First-principles data

At the DLPNO-CCSD(T)/CBS//B3LYP-D4 plus ωB97M-V/SMD solvation level, the aqueous oxidation of the Si-Si bond of Si(OH)3-SiH3 (a cluster model of silicon) by H2O2 (1 further explicit water, etchant at 1 mol/L, multistep oxidation) (remark: this method missed its lab check) shows a Δ‡G at 25 °C (greatest increase from the reactants or any preceding local minimum) of 115.7 kJ/mol and a lg(k/s⁻¹) per bond from Eyring theory at 25 °C and c(etchant) = 1 mol/L of -7.5.

At the PBE0-D3(BJ)/SMD//B3LYP-D4 level, Si–Si scission by aqueous HF/H3O⁺ in SiH(SiH3)2-SiH3 (Si cluster model) (3 further explicit waters, etchant at 1 mol/L, its parts already together, an alternative to the lowest path found, direct path with no adduct) (remark: this method missed its lab check) shows a Δ‡G at 25 °C (greatest increase from the reactants or any preceding local minimum) of 153.0 kJ/mol.

According to ωB97M-V/C-PCM//B3LYP-D4, neutral Si–O bond hydrolysis in SiF3–OSiH3 (SiO2 cluster model) in water (3 further explicit waters, in pure water, an alternative to the lowest path found, associative path) (remark: this method missed its lab check) has a Δ‡G at 25 °C (greatest increase from the reactants or any preceding local minimum) of 35.0 kJ/mol.

According to ωB97M-V/SMD//B3LYP-D4, the aqueous cleavage of the Sb-O bond of Sb(OH)2-OSb(OH)2 (a cluster model of the native oxide of a III-V compound of Sb) by HF with H3O⁺ (3 further explicit waters, etchant at 1 mol/L, its parts already together, associative path) (remark: this method missed its lab check; rough, as its top isn't a saddle) has a Δ‡G at 25 °C (greatest increase from the reactants or any preceding local minimum) of 18.2 kJ/mol and a log10(k_Eyring/s⁻¹) per bond at 25 °C with 1 mol/L pre-associated etchant of 9.6.

According to LC-ωPBE-D3(BJ)/SMD//B3LYP-D4, the aqueous cleavage of the Ge-H bond of GeH(GeH3)2-H (a cluster model of germanium) by two HF (3 further explicit waters, etchant at 1 mol/L, its parts already together, direct path with no adduct) (remark: this method missed its lab check; ωB97M-V's barriers for Ge and SiGe are far above those from measured etch rates) has a Δ‡G at 25 °C (greatest increase from the reactants or any preceding local minimum) of 143.2 kJ/mol and a log10(k_Eyring/s⁻¹) per bond at 25 °C with 1 mol/L pre-associated etchant of -12.3.

At the ωB97M-V/C-PCM//B3LYP-D4 level, the cleavage of the Si–C bond in Si(OH)3-CH2SiH3 (model cluster for SiC or SiCO) by aqueous OH⁻ (6 further explicit waters, etchant at 1 mol/L, associative path) (remark: this method missed its lab check; B3LYP-D4 and ωB97M-V disagree, so the saddle may be misplaced) shows a Δ‡G at 25 °C (greatest increase from the reactants or any preceding local minimum) of 109.0 kJ/mol and a lg(k/s⁻¹) per bond from Eyring theory at 25 °C and c(etchant) = 1 mol/L of -6.3.

According to LC-ωPBE-D3(BJ)/SMD//B3LYP-D4, the aqueous cleavage of the Si-O bond of Si(CH(CH3)2)(OH)2-OSiH3 (a cluster model of a low-k film or a silane's monolayer) by F⁻ (3 further explicit waters, etchant at 1 mol/L, associative path) (remark: this method missed its lab check) has a Δ‡G at 25 °C (greatest increase from the reactants or any preceding local minimum) of 82.8 kJ/mol and a lg(k/s⁻¹) per bond from Eyring theory at 25 °C and c(etchant) = 1 mol/L of -1.7.

According to PBE0-D3(BJ)/SMD//B3LYP-D4, the splitting of the SiHF-Si bond by F⁻ at a (100)-type edge atom of a water-solvated ten-atom silicon cage with dangling bonds saturated by hydrogen (3 further explicit waters, etchant at 1 mol/L, associative path) (remark: this method missed its lab check; B3LYP-D4 and ωB97M-V disagree, so the saddle may be misplaced) has a Δ‡G at 25 °C (greatest increase from the reactants or any preceding local minimum) of 61.1 kJ/mol and a lg(k/s⁻¹) per bond from Eyring theory at 25 °C and c(etchant) = 1 mol/L of 2.1.